DFT results

(10-10) wurtzite aluminum arsenide surface [P6<sub>3</sub>mc], 13.9 Å slab | DFT (LDA) | E<sub>vac</sub> − E<sub>VBM</sub> 5.4 eV; vs expt.: AlAs (F-43m): ionisation energy 6 eV
D03 triiron aluminide, Zn<sub>Al</sub>, substitution level 1/8 | DFT-PBE | density of electronic states g(E) within roughly 0.4 eV on either side of the Fermi level 0.974 states/eV per atom | spin polarisation near the Fermi level -25.62 % | total magnetization of the cell 46.08 μ_B | maximum local spin moment 2.268 μ_B
ScBi<sub>2</sub>SbTe<sub>6</sub> [Cm], freestanding sheet, 1L | DFT-PBE (remark: doubtful: it includes the strain energy of another functional's geometry) | E<sub>f</sub> -0.4 eV/atom
Ga<sub>3</sub>Se<sub>2</sub>S [Cm], freestanding sheet, 1L | HSE06@PBE | calculated E<sub>gap</sub> 3.0 eV
HfPtSSe<sub>3</sub> [Pm], freestanding sheet, 1L | PBE+D3(BJ) | cleavage energy E<sub>cl</sub> 0.5 J/m²
(110) Ba<sub>3</sub>ZnP<sub>2</sub>S surface [P4/mmm], 13.2 Å slab | HSE06@PBE | conduction band minimum below the vacuum level 2.7 eV
Ta<sub>2</sub>MoCo [Fm-3m] | PET-OMat-S (machine-learned potential) | Hill shear modulus 83.92 GPa | Hill Young's modulus E<sub>H</sub> 221.0 GPa | C<sub>11</sub> 311.8 GPa | C<sub>12</sub> 145.9 GPa | C<sub>44</sub> 84.59 GPa
NbVGa<sub>6</sub> [C2/m], Vac<sub>Ga</sub><sup>0</sup> (next to 8 Ga, 3 Nb and 1 V), 24-site supercell, all Δμ = 0 relative to the elemental phases | DFT (LDA) (remark: doubtful: it includes the strain energy of another functional's geometry) | E<sub>form</sub> 1.6 eV
InGaTe<sub>5</sub> [I-4] | DFT-PBEsol | v<sub>L</sub> (polycrystal) 2.664 km s⁻¹ | transverse elastic wave velocity in the polycrystal 1.664 km s⁻¹ | elastic-constant Debye temperature T<sub>D</sub> 172.5 K
(11-20) GaAl<sub>4</sub>PAs<sub>4</sub> surface [R3m], 6.0 Å slab | PBEsol0 | E<sub>vac</sub> − E<sub>VBM</sub> 6.2 eV
In4GaPAs4 [I-4m2], (100) surface, 8.4 Å film | DFT-PBEsol | E<sub>vac</sub> − E<sub>VBM</sub> 4.9 eV
lithium orthosilicate (Li<sub>4</sub>SiO<sub>4</sub>) [Cmcm] | rigid-ion Morse (force field) | elastic-constant Debye temperature T<sub>D</sub> 684.6 K
(11-20) Cu<sub>2</sub>InScO<sub>4</sub> surface [P-3m1], 6.5 Å slab | r²SCAN+D3(BJ) | surface energy per unit area 1.3 J/m²
Y3ScHfZrO10 [Cm, no. 8] | DFT-r2SCAN | electron effective mass 0.60 m_e
cesium oxide (Cs<sub>2</sub>O) [R-3m], (11-20) surface plane, 10.7 Å slab | PBE+D3(BJ) | calculated E<sub>gap</sub> 0.6 eV; vs expt.: bulk Cs2O (R-3m): band gap 2.0 eV (approximate)
(110) rutile iridium oxide surface, 16.0 Å slab | DFT (LDA) | density of electronic states g(E) within roughly 0.2 eV on either side of the Fermi level 0.627 states/eV per atom